Computed values

At the HSE06 hybrid DFT level, a Ga(Zn) center in ZnRhY₆ (space group C2/m) (on 1 of 4 sublattice sites) shows a substitution energy E_sub of -0.54 eV.